Q: What does r2SCAN give for LiCu$_{3}$ (Pm-3m)?
A: The mean density of states in a window of roughly ±0.2 eV centred on E$_{F}$ is 0.309 states/eV per atom, the Fermi-surface average of v$_{F}$ is 8.013 10⁵ m/s, the modulus of rigidity (Hill average) is 40.08 GPa, the Young's modulus (Voigt–Reuss–Hill average) is 107.0 GPa, the C$_{11}$ is 133.1 GPa and the C$_{12}$ is 95.50 GPa.

Task: estimate the SevenNet-l3i5 (machine-learned potential) result for TiFeN (P4/nmm).
Answer: C$_{44}$ 94.59 GPa, isotropic Poisson ratio (VRH) 0.258, polycrystalline longitudinal sound velocity 7.364 km/s, shear sound speed (polycrystalline) 4.206 km/s and θ$_{D}$ from the mean sound velocity 634.1 K

Task: estimate the HSE06+D3(BJ) result for C$_{14}$H$_{12}$O$_{8}$S$_{4}$ (P-1) (+3.6% [100] uniaxial strain).
Answer: calculated band gap E$_{g}$ 1.7 eV

Task: estimate the r2SCAN+D3(BJ) result for Hf$_{3}$Zr$_{2}$TiCu$_{6}$ (Cmm2).
Answer: mean density of states in a window of roughly ±0.4 eV centred on E$_{F}$ 0.537 states/eV per atom